RbKZnSn [P2₁/m, No. 11], +3.6% biaxial strain in the (001) plane | CHGNet 0.3.0+D3(BJ) (machine-learned potential) (remark: doubtful: it relaxed to a cell whose proportions differ from the given one's by over 8%) | lowest Γ-point phonon frequency excluding acoustic modes (imaginary reported as negative): -57.13 1/cm
CoNi5 [Cmmm] | EAM (force field) | lowest Γ-point phonon frequency excluding acoustic modes (imaginary reported as negative): 186.0 1/cm
1T-TiS₂ [P-3m1, No. 164], +2% uniaxial strain along [11-20] | GFN1-xTB (tight binding) (remark: doubtful: it relaxed to a cell whose proportions differ from the given one's by over 8%) | lowest Γ-point phonon frequency excluding acoustic modes (imaginary reported as negative): 220.0 1/cm
HfSnSe₂Te₂ [P-3m1, No. 164], -1.2% uniaxial strain along [0001] | rev-vdW-DF2 | lowest Γ-point phonon frequency excluding acoustic modes (imaginary reported as negative): 20.66 1/cm
Cu₂SnS₃ [Imm2, No. 44], +2% biaxial strain in the (001) plane, other dimensions held | r²SCAN | lowest Γ-point phonon frequency excluding acoustic modes (imaginary reported as negative): 65.93 1/cm
La3LuAu4O4 [I4mm] | r²SCAN | lowest Γ-point phonon frequency excluding acoustic modes (imaginary reported as negative): 19.56 1/cm
Ga4Al2PSb5 [P3m1] | SevenNet-0 (machine-learned potential) | lowest Γ-point phonon frequency excluding acoustic modes (imaginary reported as negative): 26.88 1/cm
HfTiO4 [P-421m] | GGA-PBEsol | lowest Γ-point phonon frequency excluding acoustic modes (imaginary reported as negative): 61.46 1/cm
GeSc₂Se₄ [R3m, No. 160] | r2SCAN+rVV10 | lowest Γ-point phonon frequency excluding acoustic modes (imaginary reported as negative): 29.43 1/cm
Sc3Cu2 [I4/mmm], at 4 GPa | MACE-MPA-0 (machine-learned potential) | lowest Γ-point phonon frequency excluding acoustic modes (imaginary reported as negative): 115.7 1/cm
ScAgCuZn [F-43m] | GGA-PBEsol | lowest Γ-point phonon frequency excluding acoustic modes (imaginary reported as negative): 102.5 1/cm
Sc3CuAl2 [P4/mmm] | HISS | lowest Γ-point phonon frequency excluding acoustic modes (imaginary reported as negative): 100.4 1/cm